- ZnAs in Pbca: r2SCAN εs 23.0
- CuBSeS in I212121: r2SCAN εs 9.6